Calculated properties

Cs2PdSe2 (cesium palladium selenide) (Immm) / r2SCAN+rVV10 shifted to the HSE06 gap / refractive index n (λ → ∞): 2.40 / high-frequency dielectric constant ε_∞: 5.75 / optical constant n at 589 nm: 2.67 / static electronic birefringence: 0.635 / birefringence at 589 nm: 0.995 / optical absorption edge at 1 μm⁻¹ (direct transitions only): 2.57 eV
Nb3WB4 (niobium tungsten boride) (Pm) / r2SCAN / plasma energy ħω_p: 5.18 eV / square root of the mean-square Fermi velocity: 6.46 ×10⁵ m/s / λ × ρ_0: 12.7 ×10⁻¹⁶ Ω m² / lowest plasma frequency ω_p: 4.45 eV / largest principal value of ω_p: 5.95 eV / resistivity × MFP along the best axis: 10.1 ×10⁻¹⁶ Ω m²
Nb-Ru-Ir compound Nb2RuIr (P4/mmm) / r2SCAN / Bader volume averaged over Nb sites: 13.0 Å³ / Bader volume averaged over Ru sites: 17.3 Å³ / Bader volume averaged over Ir sites: 20.1 Å³
Ba-Zn-Sn compound BaZnSn (P63/mmc) / r2SCAN / density of states at the Fermi level with spin-orbit coupling: 0.22 per eV per atom
Hf2NiPt (Amm2) / r2SCAN / Re(ε) at 633 nm: -2.2 / imaginary part of the dielectric constant at a wavelength of 633 nm: 17
Li4Sr2PbSn (Pmm2) / r2SCAN / CIELAB lightness L*: 79 / a* coordinate in CIELAB color space: 1 / b*: 2 / CIELAB chroma C*: 2
K2NbBr6 (dipotassium hexabromoniobate) (P21/c) / r2SCAN+rVV10 / net spin moment: 0.1 μ_B/atom
NaNbO3 (sodium metaniobate) (Pmn21) / r2SCAN / formation energy: -2.7 eV per atom [experiment: NaNbO3 (orthorhombic, Pbcm): formation enthalpy = -1287 kJ/mol (298 K)]